formula	space group	method	result
Cu3Mn3SiP2	P-62m	r2SCAN	calculated density 6.20 g/cm^3; cohesive energy per atom 3.96 eV atom⁻¹; DOS(E_F) 0.267 per eV per atom
RuNi3Li2O8	C2/m	r²SCAN+U	volume per atom 9.9 Å³ per atom